Calculated properties

Q: What does r²SCAN give for Cu5Ta in P-62m (under uniaxial strain of +3% in the [0001] direction)?
A: The computed band gap Eg is 0.0 eV.

Task: estimate the r²SCAN result for magnesium metaborate (MgB2O4) in I4/m.
Answer: Voigt–Reuss–Hill shear modulus 64.43 GPa, VRH Young's modulus 146.3 GPa, elastic stiffness constant C11 153.2 GPa, elastic stiffness constant C12 -41.31 GPa and elastic stiffness constant C13 11.72 GPa

Q: What does PET-OMat-S (machine-learned potential) give for Au4RuSc5 in P4/mmm?
A: The Voigt–Reuss–Hill shear modulus is 39.10 GPa, the VRH Young's modulus is 104.9 GPa, the elastic stiffness constant C11 is 153.5 GPa, the elastic stiffness constant C12 is 87.13 GPa, the elastic stiffness constant C13 is 91.35 GPa and the elastic stiffness constant C33 is 141.9 GPa.

Q: What does GGA-PBEsol give for Cs2Na2Se4Zr in C222?
A: The formation energy from the elements is -1.2 eV per atom.

Q: What does SevenNet-0 (machine-learned potential) give for Pd2GeO6 in C2/m (remark: doubtful: it includes the strain energy of another functional's geometry)?
A: The formation energy from the elements is -0.6 eV per atom.

Q: What does HSE06 give for MgNi2B2 in I4/mmm?
A: The computed band gap Eg is 0.0 eV.

Task: estimate the MACE-MPA-0 (machine-learned potential) result for Ta4Ti5V in P4/mmm.
Answer: average volume per atom 17 Å^3/atom

Q: What does r²SCAN+D3(BJ) give for F4H2Hg in C2/m?
A: The Voigt–Reuss–Hill shear modulus is 12.99 GPa, the VRH Young's modulus is 34.16 GPa and the Poisson's ratio (Voigt–Reuss–Hill average) is 0.315.